Q: What does optB88-vdW//r²SCAN+rVV10 give for the reaction Si-H* + HfCp(OMe)3 → Si-OMe* + HfH(C5H5)(OMe)2 (HfCp(OMe)3 = (cyclopentadienyl)trimethoxohafnium) on Si(100)-(2×1), with one H on each dimer atom (1.18 nm² cell) (remark: r2SCAN+rVV10 missed its lab check on barriers; the saddle covers only part of the step)?
A: The activation barrier from the adsorbed state is 0.66 eV and the energy of the transition state with respect to the separated reactants is -0.06 eV.

Q: What does rev-vdW-DF2//r²SCAN+rVV10 give for the reaction SiH3Cl(g) → SiH3* + Cl* (dissociative adsorption) at the two atoms of one dimer (bare Ge and bare Ge) on 2×1-reconstructed Ge(001), otherwise H-terminated (2.56 nm² cell) (remark: r2SCAN+rVV10 missed its lab check on barriers)?
A: The activation energy from the adsorbed state is 0.46 eV, the ETS − E(separated reactants) is 0.10 eV, the reverse reaction barrier is 1.40 eV and the overall activation energy, largest rise from any state to a later one is 0.46 eV.

Task: estimate the DFT (r2SCAN) result for near-interface Si dangling bond (back bonds: 2 N, 1 O) in Si₄O₅N₂ on Si(001) (1.9 Å into the amorphous Si4O5N2 from interface 1, total charge 0, reaction: Si-H + NH3 → Si-NH2 + H2) (remark: one path at one site in one model; an end point may not be fully relaxed; the path dips below its start; not checked against measurements).
Answer: EIS − [E(neutral passivated site) + E(NH₃, gas)] -0.24 eV

Task: estimate the r²SCAN-D4//ωB97X-D3(BJ) result for the gas-phase ion-pair formation e⁻ + Ag(Me-amd) → Ag⁺ + Me-amd⁻ + e⁻ (Me-amd: N,N'-dimethylacetamidinato) (remark: not checked against measurements).
Answer: 0 K thermochemical limit for the reaction 8.00 eV

Task: estimate the LC-ωPBE-D3(BJ)/SMD//B3LYP-D4 result for the aqueous cleavage of the Sb-O bond of Sb(OH)2-OSb(OH)2 (a cluster model of the native oxide of a III-V compound of Sb) by F⁻ (3 further explicit waters, etchant at 1 mol/L, associative path) (remark: this method missed its lab check).
Answer: Gibbs free energy of the third intermediate (adduct) relative to the separated reactants at 25 °C 62.9 kJ mol⁻¹ and ΔG(separated reactants → product complex) at 25 °C 40.9 kJ mol⁻¹

Q: What does hybrid DFT (HSE06) give for molybdenum tetraphosphide (MoP₄) (C2/c) (r2SCAN structure, axes a < c < b) (remark: its Fermi surface is small, so slight doping could change this greatly; this method found a gap on its coarse mesh, which may be false)?
A: The average Fermi velocity is 2.40 ×10⁵ m/s.

Task: estimate the DFT (r2SCAN) result for interstitial Mo in α-Ga2O3 (R-3c) (remark: the guest may have taken a host atom's site).
Answer: Bader charge of the Mo atom in charge state +6 2.91 e, Bader charge of the Mo atom in charge state +5 2.64 e, Bader charge of the Mo atom in charge state +4 2.33 e and Bader charge of the Mo atom in charge state +3 1.93 e

Task: estimate the r²SCAN+rVV10 on r²SCAN geometries result for one impact of a neutral 25 eV He atom on adsorbate-free W(100) (incident along the normal, on a line that passes 0.42 Å from W at the top and 1.76 Å from W 1.5 Å below the top, slab at 0 K, at the moment of the greatest force on the projectile) (remark: not checked against measurements; one trajectory, not a mean).
Answer: P.E. w.r.t. the resting slab and a non-interacting projectile 21.15 eV

Task: estimate the rev-vdW-DF2 result for the band of the C-H stretch of CH bonded to two C and Hf (5 modes per cell) at the reacting site after the step O-H* + HfCp(NMe2)3 → O-Hf(C5H5)(NMe2)2* + HNMe2 on α-cristobalite SiO₂(101) surface with 4.9 single silanol groups per nm² (1.6 nm² cell) (remark: not checked against measurements; the product may have lower forms).
Answer: infrared intensity I⊥ (per cell, field perpendicular to the surface plane) 4.7 km/mol

Q: What does hybrid DFT (HSE06) give for Zn on B's site in Al7BN8 (Cm) (an ordered alloy) (remark: not checked against measurements)?
A: The free-to-bound emission linewidth at 300 K (electron capture in charge state 0) is 0.55 eV.

Q: What does r²SCAN+rVV10//rev-vdW-DF2 give for the fragmentation of adsorbed Ta(CH₃O)₄ into Ta(CH₃O)₃ and CH₃O adspecies on Al-terminated Al₃Ta(110) (remark: this method puts whole depositions too far uphill)?
A: The ΔE of reaction with adsorbates at infinite separation is 0.45 eV.

Task: estimate the LAK with a full core hole on r²SCAN geometries result for an O atom (of a hydroxyl; neighbours Ga at 1.85 Å (which has 4 O), Zn at 2.12 Å (5 O); H at 0.968 Å; 0.97 Å from the defect) at interstitial H (charge +1; as a hydroxyl; nearest metals Ga at 2.4 Å, Zn at 2.5 Å, Zn at 2.8 Å, Zn at 2.9 Å and Zn at 2.9 Å) in non-crystalline In–Ga–Zn oxide with [In]:[Ga]:[Zn] = 1:3:2 (1 eV broadening, energy scale calibrated to ZnO's measured peak) (remark: such values missed their lab check; a learned potential made the glass).
Answer: X-ray absorption onset E_onset at the O K edge (0.25 Mb criterion) 533.38 eV, center of mass of the O K-edge XAS spectrum between 528 and 548 eV 539.32 eV, O K-edge NEXAFS peak position (1st of 2) 537.0 eV and energy of the 2nd of 2 maxima in the oxygen K-edge X-ray absorption spectrum 542.7 eV

Q: What does transition-state theory with Eckart tunneling on PW6B95-D3(BJ)//ωB97X-D3(BJ) give for the protolytic elimination of C₂H₆ from Al(C₂H₅)₃ + CH₃OH to form Al(C₂H₅)₂(CH₃O) in the gas phase (remark: the same calculation in ωB97M-V missed its lab check on rates; overstated, as the saddle lies below the reactants)?
A: The log₁₀ of the second-order rate constant (cm³ molecule⁻¹ s⁻¹) in the infinite-pressure limit at 100 °C is -12.0, the log₁₀ of the second-order rate constant (cm³ molecule⁻¹ s⁻¹) in the infinite-pressure limit at 200 °C is -12.5, the log₁₀ of the second-order rate constant (cm³ molecule⁻¹ s⁻¹) in the infinite-pressure limit at 300 °C is -12.8 and the log₁₀ of the second-order rate constant (cm³ molecule⁻¹ s⁻¹) in the infinite-pressure limit at 400 °C is -13.0.

Task: estimate the r²SCAN on r²SCAN+rVV10 geometries result for the reaction Si-C + HF → Si-F + H-C of one molecule with one Si-C bond in amorphous SiOCN with 11% H (modelled as Si40O40N18C10H14) (at one 1.98 Å bond picked for a low product, with the attacked Si bonded to 3 O and 1 C, and the leaving C to 2 H and 2 Si at angles of 101°, 102° and 140° to the bond) (remark: barely checked against measurements; the glass is a bond-switching model; probably about 0.2 eV too low, to judge by coupled cluster on molecules).
Answer: energy of the transition state with respect to the separated reactants (free molecule and glass) 0.93 eV and barrier height from the molecule's lowest-energy configuration adjacent to the bond 1.33 eV

Task: estimate the rev-vdW-DF2//r²SCAN+rVV10 result for CO adsorbed on the hydroxylated bixbyite In₂O₃ (111) surface (3.4 bridging OH nm⁻²) (coverage 0.56 per nm², intact) (remark: not checked against measurements; at best metastable, as a reacted form is lower in r2SCAN+rVV10; a bond of the surface opens).
Answer: E_slab+ads − E_slab − E_ads,free -0.23 eV

Task: estimate the harmonic transition-state theory on optB88-vdW//rev-vdW-DF2 result for the reaction Ni(dmap)2* + H* → Ni(dmap)* + Hdmap* on Si-terminated NiSi2(111) (Hdmap: 1-dimethylamino-2-propanol, dmap: 1-dimethylamino-2-propoxide) (remark: the same calculation in rev-vdW-DF2 missed its lab check on barriers; the path may rise further; only an estimate, as no saddle converged).
Answer: log10 of the forward reaction rate per site in s⁻¹ at unit coverages and 200 °C -1.1, log10 of the forward reaction rate per site in s⁻¹ at unit coverages and 300 °C 1.3, log10 of the forward reaction rate per site in s⁻¹ at unit coverages and 400 °C 2.9 and log10(k_rev/s⁻¹) at 300 °C, per site at unit coverages -17.7

Q: What does transition-state theory on ωB97M-V//r²SCAN+rVV10 give for the reaction [C2H3O2]* + Hf(NO3)4 → NO3* + [C2H3O2]Hf(NO3)3 at a full inhibitor layer of acetic acid (bound by AcOH + NH2* → C2H3O2* + NH3; 4.3 per nm²), less one molecule per cell, on a-Si₃N₄ surface bearing 4.3 NH₂ groups and 4.3 NH groups per nm² (1.16 nm² cell, gas at 10 Pa) (remark: not checked against measurements; from a constrained structure, not a true saddle; its edge-sharing tetrahedra may be unusually reactive; one patch of a glass that a learned potential made; the slab has a lower form; with estimated vibrations)?
A: The log10 of the net rate per site in s⁻¹ at 150 °C, for this reaction in the absence of competing ones is -15.0, the log10 of the net rate per site in s⁻¹ at 250 °C, for this reaction in the absence of competing ones is -10.7 and the log10 of the net rate per site in s⁻¹ at 350 °C, for this reaction in the absence of competing ones is -9.5.

Q: What does ωB97M-V with measured sublimation enthalpies give for the reaction Ir(MeCp)(chd)(g) + 63/2 H2O2(g) → Ir(s) + 12 CO2(g) + 39 H2O(g) (chd: 1,3-cyclohexadiene) (remark: this method missed its lab check)?
A: The reaction enthalpy at 298 K is -103.17 eV.

Q: What does harmonic transition-state theory on rev-vdW-DF2 give for Pt(CH₂)(CH₃)* dissociation into Pt(CH₃)* and CH₂* on Pt(111) (remark: this method missed its lab check on barriers)?
A: The log10 of the forward rate coefficient in s⁻¹ at 200 °C is 5.1, the log10 of the forward rate coefficient in s⁻¹ at 300 °C is 6.5, the log10 of the forward rate coefficient in s⁻¹ at 400 °C is 7.4 and the log10(k_rev/s⁻¹) at 300 °C, per site at unit coverages is 9.6.

Task: estimate the DFT (PBEsol) result for AlN (wurtzite), Gd content 16.7% of cation sites ((0001) film at 0% biaxial strain, one quasi-random Al40Gd8N48 cell, single domain) (remark: not checked against measurements).
Answer: piezoelectric stress constant e33 1.71 C/m², piezoelectric stress constant e31 -0.72 C/m², piezoelectric stress constant e15 -0.42 C/m² and substrate-clamped piezoelectric coefficient (e31,f) -1.43 C/m²

Q: What does PBEsol on r²SCAN+rVV10 geometries give for a polar o-phase (Pca21) ZrO₂ (001) film with 6 layers of metal ions and vacuum on both sides (polar axis c, with 1 HCl taken up on each face per 27 Å² cell, faces named by its polarization as cut) (remark: not checked against measurements)?
A: The bulk energy of the parent phase with respect to monoclinic P21/c bulk is 52.3 meV per cation.

Task: estimate the DFT (r2SCAN) result for S substituting for W at the tetragonal WSi₂(110)/Ta-terminated WC-type TaN(0001) coincidence interface (one solute atom per 0.71 nm², matched at 4:9 surface cells, rotated by 0.2°, TaN strained by 3.1% and 2.3%) (remark: not checked against measurements; an idealized interface, with no sites tried inside the TaN; the host has moments that may be an artifact; the conductor would break within itself first).
Answer: EFS^seg, bulk WSi₂ substitutional site to WSi₂ fracture surface (negative if bound) -6.69 eV

Task: estimate the rev-vdW-DF2 on r²SCAN+rVV10 geometries result for one Sn atom on free-standing monolayer 1T-PtSe2 with one Pt vacancy (remark: the same calculation in r2SCAN+rVV10 missed its lab check; may not be converged; the atom pulls one of the sheet's from its place).
Answer: penetration transition-state energy vs. free atom -2.54 eV and energy of the penetration transition state referenced to the adatom on the pristine sheet -0.84 eV

Q: What does r²SCAN ΔSCF on r²SCAN+rVV10 geometries give for a Hf atom (in HfI2; bonded to 2 I, and to 3 O of the surface) of the adsorbed product of the step O-H* + O-HfI3* → (O)2HfI2* + HI (earlier: HfI4 binds at O-H and loses I as HI) on monoclinic HfO₂(1̄11) hydroxylated to 2.3 bridged and 2.3 terminal OH groups/nm² (coverage 0.76 per nm²) (remark: its lab check passed, but had no case like this; the product may have lower forms; less sure for a transition metal in a compound)?
A: The hafnium 4f7/2 core-electron binding energy shift (ΔCEBE) from the same level in the substrate is -0.26 eV, the initial-state component of the Hf 4f7/2 binding energy shift with respect to the substrate line is -0.19 eV and the relaxation contribution to the Hf 4f7/2 chemical shift with respect to the substrate peak is -0.07 eV.